compound & theory & remark & closest Si separation at the energetically most favourable adsorption site [angstrom] & elevation above the unadsorbed surface's outermost atom at the energetically lowest site [angstrom] & Bader charge at the lowest-energy site [e] & unsigned Hirshfeld spin moment of the adatom in its ground-state adsorption site [μB] \\
\hline
single Ga_ad on clean NiSi(010) (standard Pnma setting, b shorter than a and c) & r2SCAN+rVV10 & probably depends on the cell's size; the thin slab distorts; the surface is metastable, as it has a lower form & 2.42 & 1.07 & 0.28 & 0.00 \\